DFT (PBEsol) gives tetragonal Al2CoRu (space group P4/mmm) (-2.4% biaxial (001) strain at constant perpendicular cell length) a frequency of the lowest Γ-point optical mode (negative values denote imaginary frequencies) of 198.8 1/cm. PET-OMAD-S (machine-learned potential) gives rhombohedral SnBaF6 (space group R-3) (+1.5% biaxial (0001) strain at constant perpendicular cell length) a ΔE vs. the undeformed cell of 1.646 meV/atom and a mean in-plane normal stress in the tension-positive convention of 1.110 GPa. DFT (PBE) gives hexagonal CoRu2Mo (space group P-6m2) a net magnetization of 0.4 μB per atom. SevenNet-0 (machine-learned potential) predicts that tetragonal CuCoTi2 (space group P4/mmm) ((100) biaxial strain, ε = -1%) has a ΔE vs. the undeformed cell of 0.119 meV/atom and a mean in-plane normal stress in the tension-positive convention of -0.147 GPa.